Calculated properties

At the PBEsol level, monoclinic ordered Si₀.₅Ge₁.₅C₃ (Cm) shows a ΔE_mix vs. Cm Si₂C₃ and Cm Ge₂C₃ of 6.455 meV per atom.
According to HSE06, the neutral Se_Mo defect (next to 5 Se and 1 Te) in monoclinic Ta₂Mo₂Se₇Te (Pm) (supercell of 24 atoms) has a density of states within about 0.4 eV of the Fermi energy of 0.299 states/eV per atom.
According to AM05, tetragonal WRu₃ (I4/mmm) has a calculated Eg of 0.00 eV.
According to BEEF-vdW, the orthorhombic Ca₂NiCuSn₄ (010) surface (Amm2) (8.7 Å thick) (remark: doubtful: it includes the strain energy of another functional's geometry) has a surface formation energy of 0.65 J/m^2.
According to PET-MAD-S 1.6 (machine-learned potential), Sr2Hg3Al (P-6m2) has a volume of 27.9 Å³/atom.
According to r2SCAN+D3(BJ), the Bi_Te defect in triclinic Sn₃S₃Se₂Te (P1) (1/4 substitution) has a calculated widest gap in the density of states around EF of 0.287 eV and a calculated occupied-unoccupied gap of 0.000 eV.
At the PBEsol level, the monoclinic Ca₂RhGeSn (010) surface (C2/m) (6.6 Å thick) shows a density of states within about 0.2 eV of the Fermi energy of 0.622 states/eV per atom.
At the HSE06+D3(BJ) level, a free-standing 2D crystal of monoclinic NbWMoSe₆ (Cm) (2-layer stack) shows a calculated Eg of 0.00 eV.
At the r²SCAN level, the tetragonal W₂Rh₃Zn (110) surface (P4/mmm) (7.8 Å thick) shows an E_vac − EF of 4.73 eV.
At the PET-OMat-S (machine-learned potential) level, the (010) surface of AcLaS4 (Cm) (5.2 Å film) shows a surface formation energy of 0.43 J/m^2.
At the vdW-DF level, In substituting for Ge (site 1 of 2) in Al2Ge2O7 (P21/m) (1 in 8) shows a net μ_spin per cell of 1 μB and a highest spin magnetic moment among all atomic sites of 0.448 μB.
At the r²SCAN level, Mg substituting for Sr in infinite-layer SrCuO2 (P4/mmm) (1 in 8) shows a lattice parameter a of 3.885 angstrom, a c-axis lattice parameter of 3.393 angstrom, a doped-site bond distance d_avg, averaged over the 8 nearest neighbours of 2.425 angstrom and a per-atom volume change ΔV/V0 of -2.628 %.
According to LDA, tetragonal SrCu₄As₂ (P4₂/mnm) has a density of states within about 0.4 eV of the Fermi energy of 0.262 states/eV per atom.
According to r²SCAN, the neutral V_Ti defect (site 1 of 2) in rhombohedral TiMoC (R3m) (supercell of 24 atoms) has a mean radial shift ⟨Δr⟩ of the defect's first neighbours (negative if inward) of 0.025 angstrom and a largest displacement of a host atom of 0.133 angstrom.
At the PBEsol level, the tetragonal FeIn₂Se₄ (101) surface (I-42m) (15.4 Å thick) shows a net spin moment of 0.57 Bohr magnetons per atom.
According to HSE06, Pb substituting for Cr in C40 CrSi2 (P6222) (1 in 9) has a calculated occupied-unoccupied gap of 0.031 eV.
According to PET-OMat-S (machine-learned potential), MoCoNi2 (I4/mmm) has a B0 of 227 GPa.
At the HSE06 level, P substituting for N (site 2 of 6) in ScGaAl4N6 (P3m1) (1 in 24) shows a calculated widest gap in the density of states around EF of 3.130 eV and a calculated occupied-unoccupied gap of 3.130 eV.
According to PBEsol, NbMnAs (P-62m) (remark: not the ground state) has a density of states within about 0.4 eV of the Fermi energy of 0.781 states/eV per atom, a spin polarisation near the Fermi level of 6.20 % and a highest spin magnetic moment among all atomic sites of 1.395 μB.
At the HSE06 level, the monoclinic SrAu₃Si₂ (100) surface (C2/m) (7.3 Å thick) shows an E_vac − EF of 3.38 eV.
At the HSE06 level, monoclinic CoPd₂ (C2/m) shows a net spin moment of 0.93 Bohr magnetons per atom.
According to PBEsol, the monoclinic SrCu₃Ge₂ (110) surface (C2/m) (7.8 Å thick) has a density of states within about 0.2 eV of the Fermi energy of 0.516 states/eV per atom.
According to PBEsol, monoclinic ordered Sr₀.₂Ca₀.₈S (C2/m) has an orientationally averaged effective hole mass (harmonic average) of 0.478 m0, a VRH shear modulus G of 39.90 GPa, a Young's modulus (Voigt–Reuss–Hill average) of 97.84 GPa, a Poisson's ratio νH in the Hill approximation of 0.226 and a longitudinal acoustic velocity (polycrystalline average) of 6.209 km/s.
At the PBEsol level, monoclinic Ru₆Cu₂IrCo₆ (Cm) (remark: not the ground state) shows a density of states within about 0.4 eV of the Fermi energy of 1.341 states/eV per atom, a spin polarisation near the Fermi level of -12.22 %, a highest spin magnetic moment among all atomic sites of 1.349 μB and a ΔE_mix vs. R3m Ru₂IrCo₂ and R3m Ru₂CuCo₂ of 24.27 meV per atom.